DFT results

[HSE06 with spin-orbit coupling where it matters, at 300 K] Zn5Ga5SbAs4S5 (Pmm2), carriers: holes: hole density-of-states effective mass (HSE06) = 0.56 m_0
[HSE06 with spin-orbit coupling where it matters, at 300 K] ZnIn2GeN4 (I-4), carriers: holes: hole density-of-states effective mass (HSE06) = 1.77 m_0
[HSE06 hybrid DFT] NaZnP (P4/nmm): hole density-of-states effective mass (HSE06) = 1.37 m_0, electron density-of-states effective mass (HSE06) = 0.47 m_0, hole Fermi surface complexity factor (HSE06) = 4.9, hole mass mh along the lowest-mass direction with the HSE06 hybrid functional = 0.34 m_0, HSE06 hole effective mass along the heaviest direction = 2.58 m_0, min[E_VB1(k) − E_VB2(k)] for the top two valence bands near the VBM (HSE06) = 0.03 eV
[HSE06 with spin-orbit coupling where it matters, at 300 K] α-PbO (P4/nmm): hole density-of-states effective mass (HSE06) = 3.31 m_0
[HSE06 with spin-orbit coupling where it matters, at 300 K] rock-salt AgCl (Fm-3m): hole density-of-states effective mass (HSE06) = 3.99 m_0
[HSE06 with spin-orbit coupling where it matters, at 300 K] Hg3TeI4 (Cc): hole density-of-states effective mass (HSE06) = 1.02 m_0, electron density-of-states effective mass (HSE06) = 0.29 m_0
[HSE06 with spin-orbit coupling where it matters, at 300 K] ZnGa2SnN4 (I-4): hole density-of-states effective mass (HSE06) = 1.95 m_0
[HSE06 with spin-orbit coupling where it matters, at 300 K] Tl2BaTe2 (R-3m): hole density-of-states effective mass (HSE06) = 0.31 m_0, electron density-of-states effective mass (HSE06) = 1.74 m_0